| Formula | System | Functional | Remark | Stable charge state q at E_F = E_V (4H-SiC) [e] | Defect charge state with the Fermi level at the conduction band edge of 4H-SiC [e] |
|---|---|---|---|---|---|
| interstitial H near the interface of nitrided SiO2 on 4H-SiC(11-20) | 6.8 Å into the 4H-SiC from interface 2, bonded to 1 C at charge +1, bonded to 4 Si at charge -1 | HSE06 hybrid DFT | one site in one model; shallow levels aren't counted | 1 | -1 |